Simulation summary

Q: What does ωB97X-D3(BJ) give for the gas-phase ligand exchange Ga(C2H5)3 + AlH3 → GaH(C2H5)2 + AlH2(C2H5)?
A: The Ga-H distance (new bond in the first product) is 1.58 Å, the Ga-H Mayer bond order (new bond in the first product) is 0.95, the Hirshfeld charge on the Ga in the first product is 0.46 e, the Al-C distance (new bond in the second product) is 1.95 Å, the Al-C Mayer bond order (new bond in the second product) is 1.03 and the Hirshfeld charge on the Al in the second product is 0.51 e.

Q: What does ωB97X-D3(BJ) give for gaseous GaH2(OH2) (name: aquadihydridogallium)?
A: The Ga-H distance (center to ligand) is 1.596 Å, the Ga-O distance is 2.274 Å, the H-Ga-H angle is 119 degrees and the H-Ga-O angle is 92 degrees.

Task: estimate the ωB97X-D3(BJ) result for gaseous GaH(OtBu)⁺ (singlet, cation of: (tert-butoxo)hydridogallium).
Answer: Ga-H distance (center to ligand) 1.513 Å, Ga-O distance 1.706 Å and H-Ga-O angle 171 degrees

Q: What does ωB97X-D3(BJ) give for gaseous GaH(OH)2⁺ (doublet, cation of: hydridodihydroxogallium)?
A: The Ga-H distance (center to ligand) is 1.511 Å, the Ga-O distance (center to ligand) is 1.833 Å, the H-Ga-O angle is 142 degrees and the O-Ga-O angle is 76 degrees.

Task: estimate the ωB97X-D3(BJ) result for gaseous GaH(NH2)⁻ (singlet, anion of: amidohydridogallium).
Answer: Ga-H distance (center to ligand) 1.721 Å, Ga-N distance 1.931 Å and H-Ga-N angle 94 degrees